{"compound": "tetragonal ordered Ta0.25Nb0.75Sn2", "space_group": "P422", "method": "PET-OMat-S (machine-learned potential)", "ΔE_f [eV atom⁻¹]": -0.10}
{"compound": "monoclinic AgCuS6 (silver copper sulfide)", "space_group": "C2/m", "method": "PET-OMAD-S (machine-learned potential)", "remark": "doubtful: it includes the strain energy of another functional's geometry", "ΔE_f [eV atom⁻¹]": 0.00}